Calculated properties

We ran r2SCAN+rVV10 on Ag3CuIn4Te8 [P-4, no. 81] and found that its Pugh's ductility index (B/G) is 3.06, its longitudinal speed of sound is 3.34 km s⁻¹, its shear sound velocity is 1.60 km s⁻¹, its Debye sound velocity vD is 1.80 km s⁻¹, its Debye temperature is 167 K and its minimum phonon thermal conductivity is 0.36 W/m·K. When Ta2NbRu [P4/mmm, no. 123] is calculated with r²SCAN, the modulus of rigidity (G) is 98.0 GPa, the Young's modulus of elasticity is 258 GPa, the ν is 0.32, the density is 13.9 g/cc, the bulk modulus is 232 GPa and the elastic anisotropy index Aᵁ is 0.37. We ran r2SCAN+rVV10 on Fr3Ca2I7 [I4/mmm] and found that its energy above the convex hull is 13 meV per atom, its density is 4.66 g/cc and its formation energy with SOC is -1.788 eV atom⁻¹. We ran r²SCAN on LaAgZnF6 [P42nm] and found that its ∂Eg/∂p is -27.0 meV/GPa, its calculated band gap volume deformation potential is 1.95 eV, its calculated volume deformation potential of the minimum direct band gap is 2.05 eV and its bulk modulus is 72.0 GPa. We ran r²SCAN on Sr3Mg2Cu4 [C2/m, no. 12] and found that its zz component of the Mg electric-field-gradient tensor in its principal axis system is 2.07 ×10²¹ V/m², its ηQ(Mg) is 0.23, its abs(CQ) for Mg is 9.98 MHz and its highest pure quadrupole resonance frequency of magnesium is 2.96 MHz. When Li4AgU3S8 [R-3m, no. 166] is calculated with r²SCAN, the N(EF) including spin-orbit coupling is 0.28 per eV per atom. When Ba3Bi2ZnO9 [P-3m1] is calculated with HSE06, the calculated band gap with SOC is 0.00 eV. When Sr(SeH)Br [C2/m] is calculated with r2SCAN+rVV10, the in-plane effective electron mass m*e,∥ is 0.59 mₑ, the electron DOS mass mde is 0.89 mₑ, the electron effective density of states (Nc) at room temperature is 2.1e+19 per cm³, the energy separation between the two lowest conduction bands is 0.73 eV, the hole effective mass mh* is 3.6 mₑ and the in-plane hole mass is 2.6 mₑ.